Computed values

| formula | symmetry | functional | result |
|---|---|---|---|
| La4CoSnSb | Cmcm | r²SCAN | antimony 5p density of states at the Fermi energy per eV per antimony atom 0.049 |
| AuLaNiSi2 | I-4m2 | r²SCAN | lanthanum 5d density of states at the Fermi energy per eV per lanthanum atom 0.48; lanthanum 4f density of states at the Fermi energy per eV per lanthanum atom 0.082; nickel 3d density of states at the Fermi energy per eV per nickel atom 0.65; gold 5d density of states at the Fermi energy per eV per gold atom 0.11; silicon 3p density of states at the Fermi energy per eV per silicon atom 0.27 |
| PdSe2 | Pnnm | r²SCAN | palladium 4d density of states at the Fermi energy per eV per palladium atom 0.65; selenium 4p density of states at the Fermi energy per eV per selenium atom 0.49 |
| Ba6Rh2Te | P-31m | r²SCAN | barium 5d density of states at the Fermi energy per eV per barium atom 0.63; rhodium 4d density of states at the Fermi energy per eV per rhodium atom 0.088; tellurium 5s density of states at the Fermi energy per eV per tellurium atom 0.013; tellurium 5p density of states at the Fermi energy per eV per tellurium atom 0.16 |
| MoZn3 | P6_3/mmc | r²SCAN | molybdenum 4d density of states at the Fermi energy per eV per molybdenum atom 0.49; zinc 3d density of states at the Fermi energy per eV per zinc atom 0.008 |
| GeNiV2 | P2_1/m | r²SCAN | vanadium 3d density of states at the Fermi energy per eV per vanadium atom 0.74; nickel 3d density of states at the Fermi energy per eV per nickel atom 0.53; germanium 4s density of states at the Fermi energy per eV per germanium atom 0.013; germanium 4p density of states at the Fermi energy per eV per germanium atom 0.13 |
| Al3Au4Sc2 | Cmce | r²SCAN | scandium 3d density of states at the Fermi energy per eV per scandium atom 0.80; gold 5d density of states at the Fermi energy per eV per gold atom 0.078; aluminum 3p density of states at the Fermi energy per eV per aluminum atom 0.25 |
| HfRhSn | F-43m | r²SCAN | hafnium 5d density of states at the Fermi energy per eV per hafnium atom 1.68; rhodium 4d density of states at the Fermi energy per eV per rhodium atom 0.74; tin 5s density of states at the Fermi energy per eV per tin atom 0.017; tin 5p density of states at the Fermi energy per eV per tin atom 0.95 |